formula; symmetry; system; theory; remark; surface formation energy [J/m^2]
Ag3Br2Cl2; P-1; (110) slab, t_film = 9.2 Å; LDA; doubtful: it includes the strain energy of another functional's geometry; 0.3
Co5Si; P4/mmm; (110) slab, t_film = 3.6 Å; GGA-PBEsol; -; 2.4